First-principles data

compound, symmetry, case, theory, remark, ⁶⁹Ga principal hyperfine coupling constant (smallest in magnitude) [MHz], ⁶⁹Ga A-tensor eigenvalue of intermediate magnitude [MHz], ⁶⁹Ga A-tensor eigenvalue of largest magnitude [MHz]
wurtzite GaN, P63mc, "Sb on Ga's site, charge +1, spin 1/2, about C3v symmetry, nucleus: Ga with 4 N at 1.93 to 1.96 Å, 1.96 Å from the atom with the most spin, mean of 3 alike", DFT-HSE06, the isotropic part lacks core polarization, -11.9, -15.3, -15.8